compound	space group	theory	remark	net magnetic moment [μB/atom]
SrTh₂PN₅	I4/mcm, tetragonal	r2SCAN	-	0.0
Sr₂VReO₆ (strontium vanadium rhenium oxide)	I4/mmm, tetragonal	r2SCAN	-	0.0
PdV4S8	I-4m2	r2SCAN	-	0.0
BaGe (barium germanide)	Cmcm, orthorhombic	PBE	-	0.0
Ca₂ThI₆ (calcium thorium iodide)	P-3m1, trigonal	r2SCAN+rVV10	-	0.0
La2PtSi3	Fmmm	r2SCAN	-	0.0
ScB₃C₃	Pm-3n, cubic	r2SCAN	-	0.0
Mn3FeSb4	P-3m1	PBE	-	1.2
intermetallic Li₄Pb	R-3m, rhombohedral	r2SCAN	-	0.0
K₅IO₆	C2/m, monoclinic	r2SCAN	-	0.0
Cs4RbCl5	I4/m	PBE	-	0.0
Nd₂Sb (neodymium antimonide)	I4/mmm, tetragonal	PBE	4f moments left out	0.0